First-principles data

Crystal, Space group, System, Method, Remark, Result
h-BN, P63/mmc, "vacancy of N, at the measured lattice, charge 0, spin 1/2, about Cs symmetry, nucleus: N with 3 B at 1.44 to 1.45 Å, 3.94 Å from the atom with the most spin, mean of 2 alike", PBEsol on HSE06 geometries, -, isotropic part of the nitrogen-14 hyperfine tensor 0.75 MHz; ¹⁴N dipolar HFCC A_dip (A∥ = A_iso + 2A_dip) 0.25 MHz; ¹⁴N nuclear quadrupole coupling constant 0.15 MHz; site spin magnetisation (Voronoi-cell integration) 0.005 electrons
gaseous GaCl2(NEt2), -, name: dichloro(diethylamido)gallium, ωB97M-V without VV10//ωB97X-D3(BJ), not checked against measurements, mean static electronic polarizability ⟨α⟩ 17.0 Å^3
amorphous Ga-Zn mixed oxide with a molar Ga-to-Zn ratio of 2:1, -, "O atom (bonded to 2 Ga and 1 Zn; 3.92 Å from the defect) at interstitial H (charge +1; as a hydroxyl; nearest metals Zn at 2.2 Å, Zn at 2.4 Å, Zn at 2.5 Å, Ga at 2.7 Å and Zn at 2.9 Å)", HSE06 on r2SCAN geometries, such values missed their lab check; a learned potential made the glass, electric quadrupole coupling constant C_Q of the O-17 nucleus 5.10 MHz
non-crystalline HfO2 with 6.7 surface OH groups per square nanometer, -, "reaction O-[C3H9Si]* + Ru(EtCp)2 → O-Ru(EtCp)* + [C3H9Si]EtCp (Ru(EtCp)2 = bis(ethylcyclopentadienyl)ruthenium) at a full inhibitor layer of (dimethylamino)trimethylsilane (bound by SiMe3(NMe2) + H* → SiC3H9* + C2H7N; 2.5 per nm²), less one molecule per cell,, 1.19 nm² cell, gas at 10 Pa", transition-state theory on HSE06-D3(BJ)//r2SCAN+rVV10, not checked against measurements; a higher saddle may lie on the way; an unconfirmed saddle; one patch of a glass that a learned potential made; with estimated vibrations, "log10 k_fwd (k_fwd in s⁻¹, adsorbed reactant) at 250 °C -33.4"